| Formula | Space group | System | Method | Volume [Å³/atom] |
|---|---|---|---|---|
| ordered Sr0.5Ca0.5Te | No. 123 | - | DFT-PBEsol | 33.7 |
| In2LiAuO4 | No. 187 | under 4 GPa pressure | DFT-r2SCAN | 13.7 |
| MgCa2N2 | No. 12 | (001) in-plane biaxial strain of -1% | DFT (LDA) | 16.4 |
| ReSnS4 | No. 8 | - | SCAN+rVV10 | 20.3 |